formula & system & theory & remark & result \\
\hline
a-SiO$_{2}$ with F coverage of 4.1 nm⁻² & C atom (bonded to 3 H and N; C-N 1.45 Å; one of 3 alike) of intact adsorbed Hf(NEtMe)4, coverage 0.69 per nm² & HSE06 ΔSCF on r²SCAN+rVV10 geometries & its lab check passed, but had no case like this; one small patch, and a learned potential made the glass; the surface is metastable, as it has a lower form & C 1s BE (vs. E$_{vac}$ of the adsorbate-free surface, one-point calibration to experiment) 291.35 eV \\
chlorine-passivated Si(100)-2×1 surface with a single Cl on every dimer atom & C atom (in CH3; bonded to 3 H, and to Si of the surface) of reacted Hf(MeCp)2Me(OMe) (split into C13H17ClHfO (with Cl from the slab, with no bond to the surface) and CH3 (on Si)), coverage 0.42 per nm² & HSE06 ΔSCF on r²SCAN+rVV10 geometries & its lab check passed, but had no case like this; other products may be lower & C 1s BE (vs. E$_{vac}$ of the adsorbate-free surface, one-point calibration to experiment) 289.02 eV \\
bare 4H-SiC(11-20) & surface C atom (bonded to H and 3 Si; level with the adsorbate-free surface's top heavy atom) beside reacted HF (split into F (on Si) and H (on C)), coverage 0.93 per nm² & HSE06 ΔSCF on r²SCAN+rVV10 geometries & other products may be lower & C 1s BE (vs. E$_{vac}$ of the adsorbate-free surface, one-point calibration to experiment) 288.66 eV; C 1s binding energy shift relative to the substrate peak 0.77 eV \\
bare Pd(111) & C atom (in C2H5Al; bonded to 2 H, C and Al) of reacted AlEt3 (split into C2H5Al (on Pd) and 2 × C2H5 (on Pd)), coverage 0.95 per nm² & RPBE ΔSCF on r²SCAN+rVV10 geometries & its lab check passed, but had no case like this; other products may be lower & C 1s binding energy (referenced to the Fermi level, calibrated to one measured line) 283.52 eV \\
OH-terminated m-HfO$_{2}$(-111) (terminal OH: 2.3 nm⁻², bridging OH: 2.3 nm⁻²) & C atom (in C9H23HfN3; bonded to 3 H and C; one of 3 alike) of the adsorbed product of the step O-Hf(NEtMe)3* + O → O-Hf(NEtMe)2(NMeCHMe)* + OH (earlier: Hf(NEtMe)4 binds at O-H and loses NEtMe as HNEtMe), coverage 0.76 per nm² & HSE06 ΔSCF on r²SCAN+rVV10 geometries & its lab check passed, but had no case like this; the product may have lower forms & C 1s BE (vs. E$_{vac}$ of the adsorbate-free surface, one-point calibration to experiment) 289.80 eV \\
clean diamond C(100)(2×1), symmetric-dimer reconstruction & surface C atom (bonded to H and 3 C; 0.1 Å above the adsorbate-free surface's top heavy atom) beside reacted acetylacetone (enol) (split into C5H7O2 (on C) and H (on C)), coverage 0.99 per nm² & PBEsol ΔSCF on r²SCAN+rVV10 geometries & other products may be lower & C 1s BE (vs. E$_{vac}$ of the adsorbate-free surface, one-point calibration to experiment) 290.27 eV; C 1s binding energy shift relative to the substrate peak -0.80 eV \\
Ru(0001) slab with an ordered (2×2) overlayer of O adatoms in threefold hcp positions (¼ monolayer) & C atom (in C12H9Co2O6; bonded to O and Co, and to Ru of the surface) of reacted dicobalt hexacarbonyl tert-butylacetylene (split into C12H9Co2O6 (on O and Ru) and H (on Ru)), coverage 0.57 per nm² & RPBE ΔSCF on r²SCAN+rVV10 geometries & its lab check passed, but had no case like this; other products may be lower & C 1s binding energy (referenced to the Fermi level, calibrated to one measured line) 285.48 eV \\
Mo(110) with half a monolayer of O adsorbed at three-fold hollows in a (2×1) pattern & C atom (in C12H27HfO3; bonded to O and 3 C; one of 3 alike) of reacted Hf(OtBu)4 (split into C12H27HfO3 (on O) and C4H9O (on Mo)), coverage 0.55 per nm² & PBEsol ΔSCF on r²SCAN+rVV10 geometries & its lab check passed, but had no case like this; other products may be lower & C 1s binding energy (referenced to the Fermi level, calibrated to one measured line) 286.36 eV \\
clean (0001) surface of hexagonal La$_{2}$O$_{3}$ & C atom (in C3H9Si; bonded to 3 H and Si; one of 3 alike) of reacted SiHMe3 (split into C3H9Si (on O) and H (on La)), coverage 0.83 per nm² & PBEsol ΔSCF on r²SCAN+rVV10 geometries & its lab check passed, but had no case like this; other products may be lower; a little less sure, as it converged slowly & C 1s BE (vs. E$_{vac}$ of the adsorbate-free surface, one-point calibration to experiment) 288.91 eV \\
amorphous Si$_{3}$N$_{4}$ (F: 4.3 nm⁻², NH: 4.3 nm⁻²) & C atom (bonded to 3 H and O) of intact adsorbed MeOH, coverage 0.86 per nm² & r²SCAN ΔSCF on r²SCAN+rVV10 geometries & its lab check passed, but had no case like this; one small patch, and a learned potential made the glass; the surface is metastable, as it has a lower form & C 1s BE (vs. E$_{vac}$ of the adsorbate-free surface, one-point calibration to experiment) 292.19 eV \\
clean anatase TiO$_{2}$(101) surface & C atom (bonded to 3 H and Al; one of 2 alike) of intact adsorbed AlMe3, coverage 0.86 per nm² & r²SCAN ΔSCF on r²SCAN+rVV10 geometries & its lab check passed, but had no case like this & C 1s BE (vs. E$_{vac}$ of the adsorbate-free surface, one-point calibration to experiment) 288.01 eV \\
hydroxylated wurtzite ZnO(10-10) with 3.0 terminal OH, 3.0 bridging OH and 3.0 H$_{2}$O per nm² & C atom (in C5HF6O2; bonded to 3 F and C; one of 2 alike) of reacted hexafluoroacetylacetone (enol) (split into C5HF6O2 (on Zn) and H (on O)), coverage 0.75 per nm² & r²SCAN ΔSCF on r²SCAN+rVV10 geometries & its lab check passed, but had no case like this; other products may be lower & C 1s BE (vs. E$_{vac}$ of the adsorbate-free surface, one-point calibration to experiment) 297.30 eV \\
Ge(100)-(2×1), with one OH and one H on each dimer, and every OH on the same side of the row & C atom (in C9H21O3Ti; bonded to 3 H and C; one of 6 alike) of the adsorbed product of the step O-H* + Ti(OiPr)4 → O-Ti(OiPr)3* + iPrOH, coverage 0.78 per nm² & HSE06 ΔSCF on r²SCAN+rVV10 geometries & its lab check passed, but had no case like this; the product may have lower forms & C 1s BE (vs. E$_{vac}$ of the adsorbate-free surface, one-point calibration to experiment) 289.51 eV \\
pristine tantalum (110) substrate & C atom (in C2H5; bonded to 2 H and C, and to 3 Ta of the surface) of reacted ZnEt2 (split into C2H5Zn (on Ta) and C2H5 (on Ta)), coverage 0.81 per nm² & r²SCAN ΔSCF on r²SCAN+rVV10 geometries & its lab check passed, but had no case like this; other products may be lower & C 1s binding energy (referenced to the Fermi level, calibrated to one measured line) 284.54 eV \\
CoSi$_{2}$(111) without adsorbates, its outer trilayer consisting of one Co plane between two Si planes & C atom (bonded to 3 H and Al) of intact adsorbed AlMeCl2, coverage 0.91 per nm² & RPBE ΔSCF on r²SCAN+rVV10 geometries & its lab check passed, but had no case like this; at best metastable, as a reacted form is lower & C 1s binding energy (referenced to the Fermi level, calibrated to one measured line) 283.16 eV \\
Pt(111), with a quarter layer of O in fcc hollows (2×2) & C atom (in C9H15Pt; bonded to 2 H and C, and to Pt of the surface) of the adsorbed product of the step Pt(MeCp)Me3 → C9H15Pt* + H* (Pt(MeCp)Me3 dissociates at a C-H bond of the ring's methyl), coverage 0.94 per nm² & PBEsol ΔSCF on r²SCAN+rVV10 geometries & its lab check passed, but had no case like this; the program warned about the relaxation's electronic state; the product may have lower forms & C 1s binding energy (referenced to the Fermi level, calibrated to one measured line) 283.66 eV \\